Calculated properties

- cubic Ni₄InSn₇ (P4̄3m): PBEsol (remark: doubtful) electronic DOS in a window of about ±0.4 eV centered on the Fermi energy 0.410 states/eV per atom, formation energy referenced to the Fm3̄m phases of NiSn₂ and NiIn₂ -11.83 meV atom⁻¹
- monoclinic BaCaCu₂AsP (C2/m): optB86b-vdW electronic DOS in a window of about ±0.4 eV centered on the Fermi energy 0.181 states/eV per atom
- NiRh3Zr8 (P422): HSE06 electronic DOS in a window of about ±0.4 eV centered on the Fermi energy 0.913 states/eV per atom, highest zone-center phonon frequency of the computed cell 228.8 cm-1, formation energy referenced to the I4/mcm phases of RhZr₂ and NiZr₂ 1.189 meV atom⁻¹
- orthorhombic Zr₇TiC₂N₂ (Imm2): PBEsol electronic DOS in a window of about ±0.4 eV centered on the Fermi energy 0.627 states/eV per atom, Hill shear modulus 94.44 GPa, E_Hill 240.5 GPa, highest zone-center phonon frequency of the computed cell 604.0 cm-1, formation energy referenced to the Cmmm phases of Zr₄CN and Ti₄CN 26.24 meV atom⁻¹, Poisson's ratio (Voigt–Reuss–Hill average) 0.273
- tetragonal TaRu₃AlZn (I4/mmm): HSE06 electronic DOS in a window of about ±0.4 eV centered on the Fermi energy 0.453 states/eV per atom, Hill shear modulus 116.8 GPa, E_Hill 299.6 GPa, highest zone-center phonon frequency of the computed cell 322.5 cm-1, Poisson's ratio (Voigt–Reuss–Hill average) 0.282, polycrystalline longitudinal elastic wave velocity vl 5.841 km s⁻¹
- 1T-PdSe2 (P-3m1): LDA electronic DOS in a window of about ±0.4 eV centered on the Fermi energy 0.409 states/eV per atom
- trigonal Ba₃Sc₂ZrO₉ (P3̄m1), ε_biax = +4.5% in the (112̄0) plane, all other strains zero: HSEsol+SOC electronic DOS in a window of about ±0.4 eV centered on the Fermi energy 0.579 states/eV per atom, strain energy 54.57 meV atom⁻¹, ⟨σ∥⟩ (tension positive) 12.16 GPa
- hexagonal MoVN₂ (P6̄): HSE06 electronic DOS in a window of about ±0.4 eV centered on the Fermi energy 0.376 states/eV per atom